{"compound": "C17H12BrNO", "space_group": "P-1", "method": "r2SCAN+rVV10", "formation energy [eV/atom]": -0.06}